DFT results

Compound & Space group & Case & Method & Remark & Highest Γ-point phonon frequency [cm-1] \\
\hline
Mn3Ge & I4/mmm & under biaxial strain of -0.5% in the (100) plane & r2SCAN meta-GGA & not the ground state; without LO-TO splitting & 278 \\
Cu5Co & P4/mmm & - & GGA-PBEsol & without LO-TO splitting & 269 \\
AgCaSeCl & R-3m & under biaxial strain of -1.5% in the (0001) plane & MACE-MPA-0+D3(BJ) (machine-learned potential) & without LO-TO splitting & 268 \\
SnYN2 & R-3m & - & HSE06 hybrid DFT & without LO-TO splitting & 445 \\